DFT results

Formula & Symmetry & Case & Functional & Remark & Result \\
\hline
β-Si3N4 & P63/m & Zn on Si's site, charge -1, spin 1/2, about Cs symmetry, nucleus: N with 2 Si at 1.74 Å and 1 Zn at 1.99 Å, with the most spin & r2SCAN on HSE06 geometries & in a test radical the isotropic part was over 25% off the all-electron value & ¹⁴N isotropic hyperfine coupling constant 46.3 MHz; nitrogen-14 anisotropic hyperfine parameter (A∥ − a)/2 34.1 MHz \\
w-aluminum nitride & - & N vacancy (V_N), charge -2, spin 1/2, about Cs symmetry, nucleus: N with 4 Al at 1.86 to 1.95 Å, 3.51 Å from the atom with the most spin, mean of 2 alike & DD-PBE0 on HSE06 geometries & - & ¹⁴N isotropic hyperfine coupling constant 27.0 MHz; nitrogen-14 anisotropic hyperfine parameter (A∥ − a)/2 2.34 MHz; ¹⁴N nuclear quadrupole coupling constant -0.22 MHz; N↑ − N↓ in the atom's Voronoi cell 0.057 electrons \\
sinoite (disilicon dinitride oxide) & - & B incorporated on the Si sublattice (B_Si), charge +1, spin 1, about C1 symmetry, nucleus: N with 1 B at 1.65 Å and 2 Si at 1.80 to 1.82 Å, 2.66 Å from the atom with the most spin & HSE06 & - & ¹⁴N isotropic hyperfine coupling constant 14.3 MHz; nitrogen-14 anisotropic hyperfine parameter (A∥ − a)/2 18.6 MHz; ¹⁴N nuclear quadrupole coupling constant 3.75 MHz; nuclear quadrupole coupling asymmetry η 0.11; N↑ − N↓ in the atom's Voronoi cell 0.777 electrons; s-orbital spin population in the atom's PAW sphere 0.020 electrons \\
wurtzite gallium nitride & - & Ge incorporated on the N sublattice (Ge_N), charge +2, spin 3/2, about C3v symmetry, nucleus: N with 4 Ga at 1.90 to 1.97 Å, 3.25 Å from the atom with the most spin, mean of 6 alike & HSE06 & - & ¹⁴N isotropic hyperfine coupling constant 3.37 MHz; nitrogen-14 anisotropic hyperfine parameter (A∥ − a)/2 1.52 MHz; ¹⁴N nuclear quadrupole coupling constant 0.45 MHz; nuclear quadrupole coupling asymmetry η 0.56; N↑ − N↓ in the atom's Voronoi cell 0.082 electrons; s-orbital spin population in the atom's PAW sphere 0.004 electrons \\